transition-state theory on optB88-vdW//r2SCAN+rVV10 (no better than guessing on published processes) run on amorphous WO3 surface (4.1 OH nm⁻²) representing the native oxide on W compared with the amorphous SiO2 surface (4.1 OH nm⁻²), initial uptake of tricarbonyl(1,3-cyclohexadiene)ruthenium with no inhibitor, precursor gas at 10 Pa (remark: r2SCAN+rVV10 missed its lab check on sticking probabilities; first steps on ideal surfaces, not a film's selectivity; one patch of a glass that a learned potential made; the limits are for a further step that takes 1 s or no time; the slab has a lower form; this approach missed its lab check on selectivity; uptake on SiO2 may be too low; uptake on oxidised W may be too high) finished: lower bound on log10 of the oxidized W:SiO2 uptake-rate ratio at 150 °C = -7.3, lower bound on log10 of the oxidized W:SiO2 uptake-rate ratio at 250 °C = -8.4, lower bound on log10 of the oxidized W:SiO2 uptake-rate ratio at 350 °C = -7.3, upper limit of the common logarithm of the ratio of the uptake rate on oxidized tungsten to that on SiO2 at 150 °C = 4.6, upper limit of the common logarithm of the ratio of the uptake rate on oxidized tungsten to that on SiO2 at 250 °C = 5.2, upper limit of the common logarithm of the ratio of the uptake rate on oxidized tungsten to that on SiO2 at 350 °C = 4.1